free-standing (-101) slab of monoclinic (P21/c) ZrO2 with 8 cation layers, in-plane lattice relaxed, with areas as cut, bare
functional: r2SCAN+rVV10
remark: not checked against measurements; the k-mesh can miss a band edge
electron affinity (from the bulk band edge, mean of both faces): 2.68 eV

free-standing (-111) slab of monoclinic (P21/c) Hf0.5Zr0.5O2 with 8 cation layers, Hf and Zr in alternate planes, bare
functional: one-shot HSE06 on r2SCAN+rVV10 orbitals and geometries
remark: not checked against measurements; the k-mesh can miss a band edge
electron affinity (from the bulk band edge, face with the higher vacuum level): 2.52 eV
electron affinity (from the bulk band edge, face with the lower vacuum level): 2.49 eV

free-standing (001) slab of monoclinic (P21/c) HfO2 with 6 cation layers, with 1 HCl taken up on each face per 26 Å² cell
functional: HSE06 on r2SCAN+rVV10 geometries
remark: not checked against measurements; sensitive to the arrangement of H; the k-mesh can miss a band edge
electron affinity (from the bulk band edge, mean of both faces): 2.99 eV